Calculated properties

| compound | space group | case | functional | remark | result |
|---|---|---|---|---|---|
| YInBr₆ | #5 | - | r2SCAN+rVV10 | - | formation energy -1.56 eV/atom |
| sudovikovite (platinum diselenide) | - | neutral Pt vacancy (V_Pt), Pt-rich | r2SCAN+rVV10 | - | unrelaxed formation energy 3.53 eV; change of net moment 0.0 μB |
| Sr₂MgH₆ | #164 | Na-for-Sr substitution (Na_Sr), atomic chemical potentials pinned by the products of host decomposition | r2SCAN with HSE06 band edges | - | formation energy with Fermi level at valence band top (charge +1) 0.34 eV; formation energy with Fermi level at valence band top (charge -1) 2.90 eV |
| fergusonite terbium tantalate | - | Mg-for-Tb substitution (Mg_Tb) | r2SCAN with HSE06 band edges | further charges may be stable | unpaired electrons outside 4f shells (charge +3) 0.00; unpaired electrons outside 4f shells (charge 0) 1; unpaired electrons outside 4f shells (charge -1) 0.00 |
| ErMoO₄F | #14 | Co-for-Mo substitution (Co_Mo) | r2SCAN with HSE06 band edges | - | unpaired electrons (charge +1) 2; unpaired electrons (charge -1) 4; unpaired electrons (charge -2) 5; unpaired electrons (charge -3) 4 |
| Zr₀.₂₅Mn₀.₇₅Pt₃ | #221 | disordered solid solution | r2SCAN | - | mixing energy -3.1 meV/atom; interaction parameter -0.066 eV per shared site; net spin moment 0.89 μB/atom; density 17.61 g/cm³; volume above Vegard's law 0.3 % |
| Cu2HgGeTe2Se2 | C2 | (110) surface, ending in Se over Cu | r2SCAN+rVV10 | - | work function 5.72 eV |
| GeSb₂Te₄ (GST124) | #160 | Sn-for-Sb substitution (Sn_Sb), Wyck. 3a, frac. coords. 0 0 0.57 | HSE06 | - | transition level above valence band (0/-1) 0.00 eV; transition level below conduction band (0/-1) 0.40 eV |
| Zn0.933Pb0.067S | F-43m | random alloy | r2SCAN | The cell didn't keep the structure that is given, since its atoms moved up to 1.1 Å from their sites, so its values are those of a distorted form | mixing energy 27.8 meV/atom; interaction parameter 0.893 eV per shared site; density 4.37 g/cm³; volume above Vegard's law -0.8 % |
| Li2TaNbO6 | R3 | Li on Nb's site | r2SCAN with HSE06 band edges | - | unpaired electrons (charge +3) 1; unpaired electrons (charge +2) 0.00; unpaired electrons (charge +1) 1; unpaired electrons (charge 0) 0.00; unpaired electrons (charge -4) 0.00 |
| MgGeP2 | I-42d | Ge and Mg on each other's sites, charge: 0 | r2SCAN | - | energy to exchange two nearby atoms 1.52 eV |
| (001) Mg₂AuAlSe₄ surface | #121 | outermost layer a half-occupied layer of Mg, subsurface 2 Se, from the bulk band edges | r2SCAN+rVV10 | - | electron affinity 4.96 eV |
| (10-10) Ca₃Mg₂Cu₂Sb₄ surface | #164 | outermost layer a half-occupied layer of Ca, subsurface MgCuSb₂, from the bulk band edges | HSE06 | - | electron affinity 1.89 eV |
| Pb3SnTe4 | Pm-3m | (100) surface, ending in PbSnTe2 over Pb2Te2, from the bulk band edges | r2SCAN+rVV10 | - | electron affinity 3.82 eV |
| (20-1) Sc₈Te₃ surface | #12 | outermost layer Te, subsurface Sc (out of ScTe) and Te and, on the other side, outermost layer Te (out of ScTe), subsurface ScTe | r2SCAN | - | mean surface energy 0.91 J/m²; mean tensile surface stress averaged over directions 0.5 N/m |
| MgZn₂(AsO₄)₂ | #14 | Si-for-As substitution (Si_As), under the most favorable growth conditions for the defect | r2SCAN with HSE06 band edges | - | formation energy with Fermi level at valence band top (charge +2) 0.83 eV; formation energy with Fermi level at valence band top (charge 0) 1.63 eV; formation energy with Fermi level at valence band top (charge -1) 3.70 eV |